Calculated properties

Compound, Symmetry, System, Theory, Remark, Result
"F/RuAl(100) (adatom, Al-terminated surface, preadsorbed C at 7.4 nm⁻²)", -, A = 1.07 nm², optB88-vdW//rev-vdW-DF2, the same calculation in rev-vdW-DF2 missed its lab check on clean surfaces; the surface itself rearranges; the layer rearranges into a lower form than its reference; the layer has a lower arrangement that the search missed; the search may have missed a lower arrangement of the layer, "adsorption energy, with more negative values meaning stronger binding -5.88 eV; shift in adsorption energy vs. the clean surface (positive if weaker) 0.08 eV"
perovskite-type LaAlO3, -, "epitaxial (111) film, -2% in-plane biaxial strain, C2/m symmetry, axes a_pc ≤ b_pc ≤ c_pc", r²SCAN+rVV10, this method missed its lab check; its symmetry isn't settled; r2SCAN+rVV10 missed a lab check of how strain shifts anatase's soft mode, polar soft-mode frequency ω_SM along a 180 cm-1; wavenumber of the soft transverse optical phonon polarised along b 180 cm-1; soft-mode wavenumber along c 180 cm-1; fractional soft-mode contribution to ε_ion along a 0.40; ratio of the soft-mode dielectric strength to the ionic permittivity along b 0.24; relative contribution of the soft mode to the lattice dielectric constant along c 0.22
Si vacancy (V_Si) near the interface of a coherent Si0.5Ge0.5 film on Si(001), -, "2.1 Å deep in Si0.5Ge0.5 from interface 1, site coordinated by 2 Ge and 2 Si", HSE, one site in one model, net magnetic moment (spin only) in charge state -2 0.00 Bohr magnetons; minimum Si-Ge distance across the vacancy (q = -2) 2.60 Å
surface step AlH3(N(CH3)3)* → AlH2(N(CH3)3)* + H* on the Mo(110) surface, -, -, optB88-vdW//rev-vdW-DF2, this method puts whole depositions too far uphill, "reaction energy relative to isolated adsorbed species, without coadsorbate interactions -0.10 eV"
amorphous SiO2 with 4.1 OH/nm², -, "Mo(CO)6 adsorbed on a full inhibitor layer of 1,2,4-triazole (bound by triazole + OH* → C2H2N3* + H2O; 3.4 per nm²), less one molecule per cell,, supercell area of 1.45 nm²", transition-state theory on rev-vdW-DF2//r²SCAN+rVV10, not checked against measurements; one patch of a glass that a learned potential made; the slab has a lower form; with estimated vibrations, Arrhenius activation energy of molecular desorption at 250 °C 0.45 eV; log10 k_des (k_des in s⁻¹) for desorption of the intact molecule at 150 °C 11.1; log10 k_des (k_des in s⁻¹) for desorption of the intact molecule at 250 °C 12.1; log10 k_des (k_des in s⁻¹) for desorption of the intact molecule at 350 °C 12.8
low-density a-InGaZnO4 (ρ = 5.53 g/cm³), -, "In atom (bonded to 5 O; 3.75 Å from the defect) at an O vacancy (charge 0; the missing O was bonded to 1 In and 2 Ga; nearest metals Ga at 1.5 Å, In at 1.7 Å, Ga at 2.5 Å, Zn at 3.3 Å and In at 3.4 Å)", HSE06 on r²SCAN geometries, "such values missed their lab check, which had only other elements; a learned potential made the glass", ¹¹⁵In quadrupolar coupling constant C_Q -210 MHz
Lu-Ni-Al compound Lu3Ni8Al, "P6_3/mmc, #194", r²SCAN geometry, HSE, -, "(ρ₀λ)_a, constant mean free path 24.7 ×10⁻¹⁶ Ω m²; ρλ along the c axis at constant λ 12.5 ×10⁻¹⁶ Ω m²; constant-mean-free-path ρλ (harmonic mean over the three principal axes) 18.6 ×10⁻¹⁶ Ω m²"
clean TiN(100) surface, -, "reaction [C4H9S]* + MoCp2H2 → H* + [C4H9S]MoH(C5H5)2 (MoCp2H2 = bis(cyclopentadienyl)dihydridomolybdenum) at a full inhibitor layer of butanethiol (bound by BuSH → C4H9S* + ½ H2; 5.6 per nm²), less one molecule per cell,, 1.78 nm² supercell, gas pressure 10 Pa", transition-state theory on optB88-vdW//r²SCAN+rVV10, not checked against measurements; other bonds change too; the reference layer relaxed to a lower form; with estimated vibrations, k_B T² d ln k_des/dT for the gaseous product at 250 °C 1.31 eV; log10 of the desorption rate constant of the gaseous product in s⁻¹ at 250 °C 6.9
regular gallium-oxygen bond near the interface of amorphous Al2O3 on amorphous In3GaZn2O8, -, "0.4 Å into the amorphous Al2O3 from interface 1, total charge 0, reaction: Ga-O + NH3 → Ga-NH2 + H-O", RPBE, one path at one site in one model; the products have a lower arrangement; not checked against measurements, energy change of the reaction (products minus reactants) 1.54 eV
gas-phase DI channel e⁻ + MnOBr → 2e⁻ + MnO⁺ + Br, -, -, PBE0-D3(BJ)//ωB97X-D3(BJ), not checked against measurements, thermochemical reaction threshold ΔE(0 K) 11.77 eV
the reaction SiI3N(CH3)2* → SiI2N(CH3)2* + I* on Si-terminated TaSi2(10-12), -, -, r²SCAN+rVV10//rev-vdW-DF2, not checked against measurements; the surface itself rearranges, "reaction energy relative to isolated adsorbed species, without coadsorbate interactions -1.91 eV"
the gas-phase dissociative ionization e⁻ + MeNHNH2 → NHMe⁺ (rearranged) + NH2 + 2 e⁻, -, parent molecule: methylhydrazine, ωB97M-V//ωB97X-D3(BJ), -, thermochemical reaction threshold ΔE(0 K) 8.65 eV
"aqueous cleavage of the Ga-O bond of Ga(OH)2(H2O)-OSn(OH)3 (a cluster model of an oxide of In, Ga, Zn or Sn, such as IGZO or ITO) by oxalic acid", -, "microsolvated by 3 extra waters, 1 mol/L etchant, metal binds the entering ligand first", LC-ωPBE-D3(BJ)/SMD//B3LYP-D4, "this method missed its lab check; the metal has fewer neighbors than in many solids, so may react far more easily than its film; the metal may hold too few waters; ωB97M-V's barriers on metals are below measured ones; forms with a further bridge, which can be much lower, were left out", "effective activation Gibbs energy at 25 °C (maximum rise above the lowest preceding minimum, reactants included) 62.8 kJ/mol; log10 of the Eyring rate constant per bond (s⁻¹) at 25 °C and 1 M etchant 1.8"
gas-phase DI channel e⁻ + TiFCl3 → 2e⁻ + TiCl3⁺ + F, -, -, ωB97M-V//ωB97X-D3(BJ), not checked against measurements, thermochemical reaction threshold ΔE(0 K) 14.44 eV
gas-phase reaction Rh(iPr-amd)(CO)2 + H2 → RhH(CO)2 + HiPr-amd, -, "iPr-amd: N,N'-diisopropylacetamidinato", ωB97M(2)//PBE0-D3(BJ), not checked against measurements; the saddle lies below the separated products; oxidative addition wasn't searched, "enthalpy of activation, ΔH‡, at T = 298 K for a single step, with separated reactants as the zero of enthalpy 87.2 kJ/mol"
Si(100)-(2×1):H with one H per dimer atom, -, "reaction Si-H* + HfI4 → Si-I* + HfHI3, 1.18 nm² supercell, gas pressure 10 Pa", transition-state theory on r²SCAN+rVV10, this method missed its lab check on sticking probabilities, Arrhenius parameter E_a for the rate constant from the adsorbed state at 250 °C 0.98 eV; log10(ν / s⁻¹) of the reaction out of the adsorbed state at 250 °C 12.1; decadic logarithm of the rate coefficient in s⁻¹ for reaction out of the adsorbed state at 250 °C 2.6; log10 of the reverse rate constant in s⁻¹ at 250 °C 8.2; lg of the reactive collision probability at the surface at 250 °C -11.5
"HfCp2Me2 adsorbed on Si0.5Ge0.5(100)-(2×1), with one H on each dimer atom", -, "not dissociated, surface concentration 0.82E14 cm-2", RPBE-D3//r²SCAN+rVV10, not checked against measurements; one random arrangement of the alloy, E_ad (negative values indicate attraction to the surface) -0.54 eV
"Cu (111), bare", -, "tetrakis(dimethylamido)hafnium adsorbed on a full inhibitor layer of 1-octanethiol (bound by OctSH → C8H17S* + ½ H2; 6.1 per nm²), less one molecule per cell,, supercell area of 1.48 nm²", r²SCAN+rVV10, not checked against measurements, "adsorption energy for molecular (undissociated) adsorption, negative if favorable -0.61 eV"
solid Fe(C6H5O)(C5H5) (C6H5O has SMILES [O-]C=C1C=CC=C1), -, "crystallizing as discrete molecules in P212121, with Z = 4 for the primitive cell", PBE0-D4//rev-vdW-DF2, the same calculation in rev-vdW-DF2 missed its lab check on differences between like compounds, electronic sublimation energy (no vibrational corrections) 88.3 kJ/mol; enthalpy of sublimation at 298 K 82.1 kJ/mol; ΔE_disp (D4 part of the static sublimation energy) 85.3 kJ/mol
the gas-phase dissociative electron attachment e⁻ + GeFI2 → GeI2 + F⁻, -, -, PBE0-D3(BJ)//ωB97X-D3(BJ), not checked against measurements, thermochemical reaction threshold ΔE(0 K) 0.18 eV
CH3CHOH/Ru(0001) adsorption system, -, -, RPBE//rev-vdW-DF2, the same calculation in rev-vdW-DF2 missed its lab check, "formation energy taking CH4(g), H2O(g) and H2(g) as reference states 2.47 eV"
aluminum arsenide AlAs, -, "H_i-Si_Al associate, most favourable atomic arrangement for each defect charge", HSE, not checked against measurements, "Ω_rel at q = 0 -2.4 Å3; strain derivative of the formation energy in charge state 0 under tensile biaxial strain in the (001) plane 12 meV/%; strain derivative of the defect formation energy under uniaxial tension along [110], charge state 0 6 meV/%"
scandium rhodium silicide ScRh3Si7, "R-3c, #167", r²SCAN geometry, LAK + Boltzmann transport with a constant relaxation time, the same calculation in r2SCAN missed its lab check on Hall coefficients for a constant mean free path; the mean Hall coefficient's sign depends on the scattering that is assumed; so anisotropic that a polycrystal's value can lie far from the mean, "ordinary low-field Hall coefficient R_H for B ∥ a at 295 K (negative for electrons) 15.7 ×10⁻¹⁰ m³/C; initial slope dρ_H/dB of the ordinary Hall resistivity at 295 K for B ∥ c (negative if electron-like) 2.65 ×10⁻¹⁰ m³/C; low-field ordinary Hall constant at 295 K, averaged over field directions (positive if hole-like) 11.3 ×10⁻¹⁰ m³/C"
aqueous Ge-O scission with HCl as the etching species (GeCl2(OH)-OGeH3 cluster for GeO2), -, "microsolvated by 3 additional H2O, c(preassociated etchant) = 1 mol/L, associative path", ωB97M-V/SMD//B3LYP-D4, this method missed its lab check, "effective activation Gibbs energy at 25 °C (maximum rise above the lowest preceding minimum, reactants included) 38.2 kJ/mol; log10 of the Eyring rate constant per bond (s⁻¹) at 25 °C and 1 M preassociated etchant 6.1"
amorphous In-Zn oxide (In:Zn = 1:3), -, "O atom (bonded to 1 In and 3 Zn at 1.99 to 2.19 Å), defect-free, quenched sample 4", r²SCAN with semicore states, such values missed their lab check; a learned potential made the glass, C_Q(¹⁷O) 4.25 MHz
amorphous indium gallium oxide with an atomic In:Ga ratio of 2:1, -, "In atom (neighbours O at 2.16, 2.16, 2.20, 2.23, 2.27 and 2.27 Å; nearest metal In at 3.12 Å; 5.22 Å from the defect) at an O vacancy (charge +1; the missing O was bonded to 4 In; nearest metals In at 2.1 Å, In at 2.1 Å, In at 2.4 Å, In at 2.4 Å and Ga at 3.8 Å)", LAK on r²SCAN geometries, not checked against measurements; a learned potential made the glass; it may ionize in a larger cell; the isotropic part lacks core polarization, isotropic hyperfine interaction with the indium-115 nucleus 49.5 MHz; smallest-magnitude principal value of the ¹¹⁵In hyperfine tensor 48.0 MHz; middle eigenvalue of the In-115 hyperfine matrix (ordered by magnitude) 48.3 MHz; ¹¹⁵In HFCC (largest-magnitude principal component) 52.2 MHz
reaction CoCp(CO)2* → CoCp(CO)* + CO* on Co(0001), -, -, RPBE//rev-vdW-DF2, this method puts whole depositions too far uphill, "reaction energy relative to isolated adsorbed species, without coadsorbate interactions -0.56 eV"
reaction 13/5 Al(CH3CH(CH2)CH3)3(g) + Ni(CH2CHCH2)Cp(g) → NiAl(s) + 8/5 AlCp(g) + 39/5 CH3C(CH2)CH3(g) + 49/10 H2(g), -, -, rev-vdW-DF2, "this method missed its lab check, putting depositions too far uphill", "ZPE-uncorrected reaction energy (electronic energies only) 5.03 eV; ΔG_rxn (200 °C, each gas at 1 bar) -3.66 eV; ΔG_rxn (300 °C, each gas at 1 bar) -5.19 eV; ΔG_rxn (400 °C, each gas at 1 bar) -6.72 eV"
"aqueous cleavage of the Si-O bond of Si(OH)-O at a corner of the prism Si6O9, on the edge between its two triangles, whose other corners bear H (a cluster model of SiO2) by H3PO4", -, "with 3 extra explicit water molecules and 1 M etchant, via an associative route", PBE0-D3(BJ)/SMD//B3LYP-D4, this method missed its lab check; the change with temperature is unreliable, log10 of the Eyring rate constant per bond (s⁻¹) at 80 °C and 1 M etchant -1.4; log10 of the Eyring rate constant per bond (s⁻¹) at 160 °C and 1 M etchant -0.8
Si32P4O74 supercell representing PSG with Si/P = 8, -, "reaction P-O + HF → P-F + H-O of one molecule with one P-O bond, P–O scission at a site chosen as representative, 1.55 Å bond, target P bound to 4 O, leaving-group O shared by 1 P and 1 Si with a bridging angle of 147°", r²SCAN on r²SCAN+rVV10 geometries, not checked against measurements; the glass is a bond-switching model, reactant complex energy with respect to the isolated molecule and the empty glass -0.50 eV
Co-Al compound CoAl, "Pm-3m, #221", "freestanding 1.84-nm-thick (100)-oriented thin film, 13 atomic planes, both outermost planes Al, [010] transport at 300 K", RPBE on rescaled PBEsol geometries, not checked against measurements, ballistic conductance per unit width at E − E_F = -0.2 eV 12.6 G₀/nm; ballistic conductance per unit width at E − E_F = -0.1 eV 12.3 G₀/nm; ballistic conductance per unit width at E − E_F = +0.1 eV 14.5 G₀/nm; ballistic conductance per unit width at E − E_F = +0.2 eV 18.3 G₀/nm
β-Si3N4(0001) functionalized with NH2 at 6.0/nm² and NH at 6.0/nm², -, "band of the Si-N stretch of NH2 bonded to Si (mixed with the motion of the slab's own bonds; one mode per cell) at the reacting site before the step N-H* + SiH2I2 → N-SiH2I* + HI, simulation cell of 1.5 nm²", r²SCAN+rVV10, such values missed their lab check in r2SCAN+rVV10, harmonic vibrational frequency 839 cm-1; harmonic vibrational frequency upon H-to-D isotopic substitution 798 cm-1